{"formula": "(110) Al₃Ni₂V surface", "sg": "P4/mmm, #123", "case": "5.9 Å thick film", "xc": "r2SCAN", "remark": "doubtful", "WF [eV]": 4.5}
{"formula": "Ti2Nb2C3N", "sg": "R-3m", "case": "(11-20) surface, 7.7 Å film", "xc": "vdW-DF3-opt2", "WF [eV]": 4.0}
{"formula": "(001) CN₄Ti₅ surface", "sg": "I4/mmm, #139", "case": "10.6 Å thick film", "xc": "r2SCAN", "WF [eV]": 2.7}
{"formula": "(110) MnV₃ surface", "sg": "Fm3̄m, #225", "case": "4.1 Å thick film", "xc": "r2SCAN", "WF [eV]": 4.6}
{"formula": "AgAu₂Nb", "case": "(110)-cut slab, ~8 Å thick, outermost Ag replaced by Cu", "xc": "SOGGA", "WF [eV]": 4.5}
{"formula": "(112̄0) CGe₄Sn₃ surface", "sg": "P3m1, #156", "case": "4.0 Å thick film", "xc": "PBEsol", "WF [eV]": 4.4}
{"formula": "(101̄0) BP₂Ru₃Sc₃ surface", "sg": "P6̄2m, #189", "case": "22.6 Å thick film", "xc": "PBEsol", "WF [eV]": 3.7}
{"formula": "SrAgCrTe3", "sg": "P21/m", "case": "(001) surface, 9.4 Å film", "xc": "PBEsol+SOC", "WF [eV]": 5.0}
{"formula": "(0001) Hg₃Sr surface", "sg": "P6₃/mmc, #194", "case": "10.2 Å thick film", "xc": "PBEsol", "WF [eV]": 3.7}
{"formula": "CdSeSnTe", "sg": "R3m, #160", "case": "two-dimensional structure, layer count 4", "xc": "vdW-DF-C09", "remark": "doubtful", "WF [eV]": 4.6}
{"formula": "(110) Bi₂Ga surface", "sg": "I4/mmm, #139", "case": "13.2 Å thick film", "xc": "HSE06", "WF [eV]": 4.0}
{"formula": "(112̄0) Au₄In₃Sb₃ surface", "sg": "P3m1, #156", "case": "9.1 Å thick film", "xc": "PBEsol", "WF [eV]": 4.4}
{"formula": "BaMgAu", "sg": "P4/nmm", "case": "(101) surface, 11.9 Å film", "xc": "r2SCAN+SOC", "WF [eV]": 3.4}
{"formula": "(110) CaPdY₂ surface", "sg": "P4/mmm, #123", "case": "7.5 Å thick film", "xc": "HSE06", "WF [eV]": 3.0}
{"formula": "(112̄0) MgSe₂Zr surface", "sg": "P6₃/mmc, #194", "case": "9.3 Å thick film", "xc": "r2SCAN+D3(BJ)+SOC", "WF [eV]": 3.6}
{"formula": "(110) Ge₂NbSi₄W₂ surface", "sg": "I4mm, #107", "case": "9.2 Å thick film", "xc": "r2SCAN+SOC", "WF [eV]": 4.3}